Calculated properties

crystal  space group  system  theory  remark  result  experiment
AlNbO4  P-4m2  -  LAK  doubtful  hole mass (harmonic mean over directions) 1.123 m_e  -
Sn3Ge  P3m1  -  PBE  -  energy of formation 0.1 eV/atom  -
MoRhCo₂  P3m1  -  SevenNet-0 (machine-learned potential)  -  volume 13 Å³/atom  -
SrMg₂CdH₈  P3̄m1  -  PBE  -  mean electron mass 0.38 m_e  -
ScInN₂  Cm  -1.2% uniaxial strain along [100]  PET-OMAD-S (machine-learned potential)  -  energy relative to the unstrained cell 1.255 meV/atom; uniaxial stress, positive in tension -2.844 GPa  -
Cs2ClBr  P4mm  -1.5% biaxial strain in the (001) plane  PBE  -  lattice constant a 4.229 Å; lattice constant c 25.96 Å; density 4.091 g/cm³; mean distance to the nearest neighbour 3.676 Å; shortest distance from Br to its first shell of neighbours 3.730 Å; longest distance from Br to its first shell of neighbours 3.735 Å  -
delta-TiN  -  -  LDA  -  elastic constant C44 179.6 GPa; Poisson's ratio (Hill average) 0.230; longitudinal speed of sound in a polycrystal 10.39 km/s; transverse speed of sound in a polycrystal 6.151 km/s; elastic Debye temperature 972.4 K  C44 = 170 GPa (cubic), Poisson's ratio = 0.25, longitudinal speed of sound = 9.4 km/s (Brillouin scattering), transverse speed of sound = 5.72 km/s (Brillouin scattering), Debye temperature = 636 K (B1, calorimetric, computed per mole of metal atoms only, low-temperature specific heat)
HfWN  Cmmm  -  PBE  -  volume 14 Å³/atom  -
diaspore (HAlO₂)  -  -  PBEsol  -  lowest optical phonon at the zone centre (negative if imaginary) 175.4 cm⁻¹; mean electronic relative permittivity 3.131; long-wavelength refractive index (mean over directions) 1.770  refractive index = 1.75 (diaspore, at 589 nm)
Ge₂SSe  -  isolated sheet  PBE  doubtful: it relaxed to a cell whose proportions differ from the given one's by over 8%  ionization energy 4.7 eV  -
NbTiN₂  P4/mmm  +2% biaxial strain in the (100) plane  MS2  -  density of states within about 0.2 eV of the Fermi level 0.451 states/eV per atom; mean Fermi velocity 7.881 10⁵ m/s  -
Ti₂NbCP₂  P3m1  -  PBEsol  -  density of states within about 0.2 eV of the Fermi level 0.594 states/eV per atom  -